Computed values

[r2SCAN+rVV10 + SOC] S substituting for O in free-standing monolayer SnO (remark: such values missed their lab check): transition level above valence band (+1/0) = -0.12 eV, transition level below conduction band (+1/0) = 3.53 eV, transition level relative to the vacuum level (+1/0) = -5.98 eV, transition level above valence band (0/-1) = 2.85 eV, transition level below conduction band (0/-1) = 0.55 eV, transition level relative to the vacuum level (0/-1) = -3.01 eV
[r2SCAN+rVV10 + SOC] W adatom on free-standing monolayer 2H-MoSe2 (remark: the same atoms are lower as another defect; such values missed their lab check): transition level above valence band (0/-1) = 1.24 eV, transition level below conduction band (0/-1) = 0.22 eV, transition level relative to the vacuum level (0/-1) = -4.24 eV
[G₀W₀@r2SCAN + r2SCAN relaxation energies] low quartz (O2Si), Pd_i center (remark: a lower state may be missing; less sure for a partly filled d or f shell; the host's gap may be too narrow; not converged with the cell's size; not checked against measurements): transition level above valence band (+1/0) = 5.59 eV, transition level above valence band (0/-1) = 8.11 eV, transition level above valence band (-1/-2) = 8.23 eV
[r²SCAN] diamond cubic Si in #227, Zn_Si-Cu_i complex, most favourable atomic arrangement for each defect charge: transition level above valence band (0/-1) = 0.21 eV, pressure coefficient of the transition level's height above the valence band (0/-1) = -5 meV/GPa, pressure coefficient of the transition level's depth below the conduction band (0/-1) = -13 meV/GPa